Crystal; Symmetry; Theory; Total magnetic moment per atom [μ_B/atom]
Fe4Co4CN; P4/mmm, No. 123; PBEsol; 1.30